Computed values

Hafnium-site strontium next to oxygen-site nitrogen in baddeleyite-type HfO₂ (defect charge -1, O site with CN = 3, C1 point symmetry) was studied in RPBE at r2SCAN's lattice, where its d(N–O) at the defect equals 1.555 Å.